First-principles data

According to r2SCAN, an extra Ba atom in porous organosilicate glass (SiCOH) with two methyl groups to three Si (charge +2, mean over cells' lowest sites) (remark: this method missed its lab check; the glass is a bond-switching model) has a minimum interatomic distance to Ba of 2.74 angstrom.